Sn_Ni substitutional defect in amorphous Ni60Nb40 (sample mean, one value per site) was studied in PBEsol on r²SCAN geometries (remark: not checked against measurements; a learned potential made the glass; only 2 sites gave a value), where its formation energy of the substitutional atom, bulk Sn and Ni references equals 0.78 eV. Within harmonic transition-state theory on rev-vdW-DF2, the decomposition of surface-bound HCHO to surface-bound CH2 and O on Ru(0001) with 5.9 coadsorbed CH3 per nm² (1.02 nm² of surface per periodic cell) (remark: this method missed its lab check on clean surfaces' barriers) is found to have a log10(k_f/s⁻¹) at 200 °C of 4.9, a log10(k_f/s⁻¹) at 300 °C of 6.4, a log10(k_f/s⁻¹) at 400 °C of 7.5 and a log10(k_rev/s⁻¹) at 300 °C, per site at unit coverages of -2.4.